DFT results

| compound | space group | system | theory | remark | result |
|---|---|---|---|---|---|
| Sc₄S₃ | Cmmm, orthorhombic | Te substituting for S (Te_{S}) (site 1 of 2), site fraction 1/12 | r2SCAN meta-GGA | - | substitution energy 2.38 eV |
| ZrTa5Ru6 | P2/m | (001) surface, 20.4 Å film | HISS | - | work function 4.96 eV |
| Zr₂Zn₃Ga₃ | Pmmm, orthorhombic | - | DFT (PBEsol) | - | density of states within about 0.4 eV of the Fermi level 0.259 states/eV per atom |
| CsK₂At₃ | P3̄m1, trigonal | (101̄0) face, slab thickness = 9.0 Å | HSE06 hybrid DFT | - | surface energy 0.22 J/m² |
| PdPb₂ | - | film with its surfaces parallel to the (100) planes, with a thickness of about 14 Å | DFT (PBEsol) | - | lattice constant a 5.816 Å; lattice constant b 6.875 Å; mean distance to the nearest neighbour 2.837 Å; height between the outermost atoms 12.52 Å |
| Sc₃Ta₂NbC₆ | - | film with its surfaces parallel to the (010) planes, film thickness ca. 14 Å, Miller–Bravais indices {11-20} in the hexagonal parent, Hf substitution at the outermost Sc positions | DFT (PBEsol) | - | mean distance to the nearest neighbour 2.175 Å; height between the outermost atoms 12.70 Å; distance from a replaced site to the nearest atom of the rest of the film 2.173 Å |
| TiWCr2N2 | P4mm | (110) surface, 4.1 Å film | PBEsol+DMFT | - | largest lasting moment of a d shell in the paramagnet 0.321 μB; largest instantaneous moment of a d shell 2.062 μB; mass enhancement of the quasiparticles 1.263 |
| AgSnGeSe₄ | C2, monoclinic | - | HSE12 | - | theoretical band gap 0.00 eV |
| Ti₈CN₄ | P4̄m2, tetragonal | Hf substituting for Ti (Hf_{Ti}) (site 4 of 4), site fraction 1/16 | SCAN+rVV10 | doubtful: it includes the strain energy of another functional's geometry | substitution energy 0.19 eV |
| BaV₂F₆ | P3̄1m, trigonal | (112̄0) face, slab thickness = 11.0 Å | r2SCAN meta-GGA | not the ground state | ionization potential 3.25 eV |
| La₂Pd₃Ga₄Sn | P4̄m2, tetragonal | - | MS1 | - | density of states within about 0.4 eV of the Fermi level 0.517 states/eV per atom |
| ZrTiPd | P4/mmm, tetragonal | (101) face, slab thickness = 12.2 Å | DFT (PBEsol) | - | density of states within about 0.2 eV of the Fermi level 0.958 states/eV per atom |
| TaWC₂ | P6̄m2, hexagonal | - | HSEsol | - | theoretical band gap 0.00 eV |
| Cd₃Hg₂S₃Se₂ | C2, monoclinic | (100) face, slab thickness = 9.4 Å | HSEsol | - | ionization potential 6.48 eV |
| TaPdTe5 | Cmcm | sheet, 2 layers | TASK | - | density of states within about 0.2 eV of the Fermi level 0.264 states/eV per atom |
| full-Heusler ZrNi₂Ga | - | (110) face, slab thickness = 6.4 Å | rev-vdW-DF2 | - | work function 4.03 eV |